C on N's site next to interstitial O in β-Si3N4 [P63/m] (charge 0, spin 1/2, on the N site with 3 Si at a mean 1.74 Å, about Cs symmetry, nucleus: N with 3 Si at 1.73 to 1.75 Å, 3.38 Å from the atom with the most spin, mean of 2 alike) was studied in r2SCAN on HSE06 geometries (remark: in a test radical the isotropic part was over 25% off the all-electron value), where its ¹⁴N Fermi contact hyperfine constant equals 5.99 MHz and its dipolar hyperfine coupling T of ¹⁴N (A∥ = A_iso + 2T) equals 1.07 MHz.